Calculated properties

YI3 (R-3) was studied in a calculation of effective masses (r2SCAN on HSE06+D3's structure, without spin-orbit coupling), where its hole mass in the heaviest direction equals 1.99 mₑ, its holes' distance to the next band at their edge equals 0.15 eV, its electrons' least distance to the next band, among the states near their edge equals 0.03 eV, its holes' least distance to the next band, among the states near their edge equals 0.06 eV and its mean mass of the heavier carrier in r2SCAN equals 1.33 mₑ.